crystal & symmetry & system & functional & surface energy γ [J/m2] & experiment \\
\hline
Au & Im-3m & (211) surface, ending in half a plane of Au over Au & r²SCAN & 0.93 & Au (fcc, Fm-3m): mean surface energy 1.4 J/m² (solid surface tension) \\
HgCd4O5 & I4/m & (110) surface, ending in half a plane of HgO over CdO & r²SCAN & 1.01 & - \\